gas-phase dissociative ionization e⁻ + PMe2(OSiMe3) → PMe2⁺ + OSiMe3 + 2 e⁻ by ωB97M-V//ωB97X-D3(BJ) (remark: not checked against measurements) -> 0 K thermochemical threshold energy 12.09 eV
the gas-phase dissociative ionization e⁻ + nPrNH2 → C2H5 + CH2NH2⁺ + 2 e⁻, parent molecule: propylamine by PBE0-D3(BJ)//ωB97X-D3(BJ) -> 0 K thermochemical threshold energy 9.66 eV
O⁻ + Mo(OH)⁺ ion-pair channel of gas-phase MoO(OH) under electron impact by r2SCAN-D4//ωB97X-D3(BJ) (remark: not checked against measurements) -> 0 K thermochemical threshold energy 12.95 eV
gas-phase dissociative electron attachment e⁻ + Te(iPr)Cl → TeCl⁻ + iPr by B2GP-PLYP-D3(BJ)//ωB97X-D3(BJ) (remark: not checked against measurements) -> 0 K thermochemical threshold energy -0.17 eV
gas-phase dissociative electron attachment e⁻ + SnH2Et2 → SnH2Et + C2H5⁻ by r2SCAN-D4//ωB97X-D3(BJ) (remark: not checked against measurements) -> 0 K thermochemical threshold energy 2.87 eV
gas-phase dissociative ionization e⁻ + SiI(OMe)2 → Si(OMe)2 + I⁺ + 2 e⁻ by PBE0-D3(BJ)//ωB97X-D3(BJ) (remark: not checked against measurements) -> 0 K thermochemical threshold energy 11.90 eV
gas-phase dissociative electron attachment e⁻ + BCl2(acac) → BCl(acac) + Cl⁻, acac: acetylacetonato by PBE0-D3(BJ)//ωB97X-D3(BJ) (remark: not checked against measurements) -> 0 K thermochemical threshold energy -0.25 eV
gas-phase dissociative electron attachment e⁻ + GaH2Ph → GaH2⁻ + Ph by CCSD(T)//ωB97X-D3(BJ) (remark: not checked against measurements) -> 0 K thermochemical threshold energy 2.60 eV
the gas-phase dissociative ionization e⁻ + SbClBr2 → SbBr2 + Cl⁺ + 2 e⁻ by ωB97M-V//ωB97X-D3(BJ) (remark: not checked against measurements) -> 0 K thermochemical threshold energy 16.26 eV
dissociative electron attachment to gas-phase SnH₂I₂ yielding SnH₂I⁻ + I by r2SCAN-D4//ωB97X-D3(BJ) (remark: not checked against measurements) -> 0 K thermochemical threshold energy -0.03 eV
gas-phase DEA channel Sb(CF₃)₂ + e⁻ → Sb(CF₃)⁻ + CF₃ by B2GP-PLYP-D3(BJ)//ωB97X-D3(BJ) (remark: not checked against measurements) -> 0 K thermochemical threshold energy 0.31 eV
O⁻ + CH₃CO⁺ ion-pair channel of gas-phase OAc under electron impact, parent molecule: the neutral radical of the acetato ligand by r2SCAN-D4//ωB97X-D3(BJ) (remark: not checked against measurements) -> 0 K thermochemical threshold energy 10.29 eV
gas-phase ion-pair formation e⁻ + IrCp(OH2) → IrCp⁻ + H2O⁺ + e⁻ by B2GP-PLYP-D3(BJ)//ωB97X-D3(BJ) (remark: not checked against measurements; a ground state's spin is unsure) -> 0 K thermochemical threshold energy 12.25 eV
gas-phase dissociative ionization e⁻ + HfCp(OH) → HfCp⁺ + OH + 2 e⁻ by ωB97M-V//ωB97X-D3(BJ) (remark: not checked against measurements; spin-contaminated; a ground state's spin is unsure) -> 0 K thermochemical threshold energy 11.72 eV
gas-phase dissociative electron attachment e⁻ + WOCl4(PMe3) → WOCl4⁻ + PMe3 by ωB97M-V//ωB97X-D3(BJ) (remark: not checked against measurements; far from the other functionals) -> 0 K thermochemical threshold energy -2.79 eV
the gas-phase ion-pair formation e⁻ + AlMeBr2 → AlBr2⁻ + CH3⁺ + e⁻ by CCSD(T)//ωB97X-D3(BJ) (remark: not checked against measurements) -> 0 K thermochemical threshold energy 10.82 eV